{"formula": "Ag2NiCo", "sg": "#187", "xc": "LDA", "near-Fermi-level density of states (DOS, window half-width ≈ 0.2 eV) [states/eV per atom]": 1.220, "spin polarisation in the vicinity of the Fermi level [%]": -64.10, "highest spin moment of any atom [μ_B]": 1.743}
{"formula": "Sn3Te4", "sg": "#166", "xc": "rev-vdW-DF2", "near-Fermi-level density of states (DOS, window half-width ≈ 0.2 eV) [states/eV per atom]": 0.555}
{"formula": "Pd2ZrSb", "sg": "#194", "xc": "PBEsol+SOC", "near-Fermi-level density of states (DOS, window half-width ≈ 0.2 eV) [states/eV per atom]": 0.629}
{"formula": "Ca2N2S", "sg": "#15", "xc": "LDA", "near-Fermi-level density of states (DOS, window half-width ≈ 0.2 eV) [states/eV per atom]": 0.540}
{"formula": "NbV4Rh", "sg": "F-43m", "case": "-1.5% uniaxial strain along [001]", "xc": "PBEsol", "near-Fermi-level density of states (DOS, window half-width ≈ 0.2 eV) [states/eV per atom]": 1.253, "elastic strain energy [meV atom⁻¹]": 1.851, "applied uniaxial stress (σ > 0 for tension) [GPa]": -2.775}
{"formula": "ZnHg2Te3", "sg": "#164", "xc": "BEEF-vdW", "near-Fermi-level density of states (DOS, window half-width ≈ 0.2 eV) [states/eV per atom]": 0.606}
{"formula": "Sn4Ir4MgLi", "sg": "#25", "case": "ε_biax = -0.75% in the (001) plane", "xc": "mTASK", "near-Fermi-level density of states (DOS, window half-width ≈ 0.2 eV) [states/eV per atom]": 0.346}
{"formula": "Ag5Ti", "sg": "#65", "xc": "LDA", "near-Fermi-level density of states (DOS, window half-width ≈ 0.2 eV) [states/eV per atom]": 0.844, "spin polarisation in the vicinity of the Fermi level [%]": 32.23, "highest spin moment of any atom [μ_B]": 0.844}
{"formula": "hexagonal zirconium(II) oxide", "case": "ε_biax = +0.5% in the (0001) plane", "xc": "PBEsol", "near-Fermi-level density of states (DOS, window half-width ≈ 0.2 eV) [states/eV per atom]": 0.060, "elastic strain energy [meV atom⁻¹]": 0.641, "mean in-plane stress (negative in compression) [GPa]": 1.666}
{"formula": "Zr2CoAu3", "sg": "P4mm", "xc": "mBEEF", "near-Fermi-level density of states (DOS, window half-width ≈ 0.2 eV) [states/eV per atom]": 0.385, "spin polarisation in the vicinity of the Fermi level [%]": -14.31, "highest spin moment of any atom [μ_B]": 1.367}
{"formula": "CuRhMg5", "sg": "#123", "case": "same cell size and shape as Mg5RhAg", "xc": "PBEsol", "near-Fermi-level density of states (DOS, window half-width ≈ 0.2 eV) [states/eV per atom]": 0.434, "modulus of rigidity (Hill average) [GPa]": 25.34, "VRH Young's modulus [GPa]": 65.25, "elastic stiffness coefficient c11 [GPa]": 91.88, "elastic stiffness coefficient c12 [GPa]": 22.36, "elastic stiffness coefficient c13 [GPa]": 42.09}
{"formula": "Pt2FeMn3", "sg": "#123", "xc": "OFR2", "near-Fermi-level density of states (DOS, window half-width ≈ 0.2 eV) [states/eV per atom]": 0.555, "spin polarisation in the vicinity of the Fermi level [%]": 22.70, "highest spin moment of any atom [μ_B]": 3.769}
{"formula": "PbHg2SSe2", "sg": "P3m1", "xc": "r²SCAN+rVV10", "near-Fermi-level density of states (DOS, window half-width ≈ 0.2 eV) [states/eV per atom]": 0.149}
{"formula": "LaRhSi2", "sg": "Cmcm", "case": "+2% uniaxial strain along [010]", "xc": "r2SCAN", "near-Fermi-level density of states (DOS, window half-width ≈ 0.2 eV) [states/eV per atom]": 0.504, "elastic strain energy [meV atom⁻¹]": 3.266, "applied uniaxial stress (σ > 0 for tension) [GPa]": 2.852}
{"formula": "Bi4In2CuAu", "sg": "#156", "case": "ε_biax = +0.5% in the (0001) plane", "xc": "PBEsol", "near-Fermi-level density of states (DOS, window half-width ≈ 0.2 eV) [states/eV per atom]": 0.498, "elastic strain energy [meV atom⁻¹]": 0.220, "mean in-plane stress (negative in compression) [GPa]": 0.306}
{"formula": "Ca2MgRh2", "sg": "Immm", "xc": "HSE06", "near-Fermi-level density of states (DOS, window half-width ≈ 0.2 eV) [states/eV per atom]": 0.288, "modulus of rigidity (Hill average) [GPa]": 29.42, "VRH Young's modulus [GPa]": 77.00, "Poisson's ratio (Voigt–Reuss–Hill average)": 0.309, "longitudinal sound velocity vl (polycrystalline) [km/s]": 4.689, "transverse sound velocity vt of the polycrystalline aggregate [km/s]": 2.467}